DFT results

compound; system; theory; remark; result
clean (111)-oriented platinum surface; one impact of a neutral 6.8 eV Xe atom, incidence angle 30° from the surface normal, impact parameters 1.38 and 1.86 Å to two top-layer Pt atoms, slab at 0 K, depth measured from the topmost host atom, positive inward; r2SCAN molecular dynamics; one trajectory, not a mean; "projectile depth d(t = 122.8 fs) -1.86 angstrom; projectile depth d(t = 152.8 fs) -2.08 angstrom; projectile depth d(t = 211.7 fs) -2.82 angstrom; projectile depth d(t = 240.4 fs) -3.22 angstrom; projectile depth d(t = 269.2 fs) -3.62 angstrom; projectile depth d(t = 327 fs) -4.40 angstrom"
bare W(110); one impact of a neutral 15 eV Ar atom, incident along the normal, on a line that passes 0.87 Å from W at the top and 0.84 Å from W 2.1 Å below the top, slab at 0 K, depths below the host's highest atom, negative above it; r2SCAN molecular dynamics; one trajectory, not a mean; "projectile depth d(t = 47.9 fs) -1.39 angstrom; projectile depth d(t = 59.5 fs) -1.70 angstrom; projectile depth d(t = 80 fs) -2.57 angstrom; projectile depth d(t = 89.8 fs) -3.04 angstrom; projectile depth d(t = 99.5 fs) -3.50 angstrom; projectile depth d(t = 118.8 fs) -4.45 angstrom"